Simulation summary

[r²SCAN+rVV10] Y6Te3SeS2 (space group C2/m, #12): reflectivity at 450 nm = 26 %, reflectivity at 550 nm = 43 %, reflectivity at 633 nm = 50 %, reflectivity at 650 nm = 50 %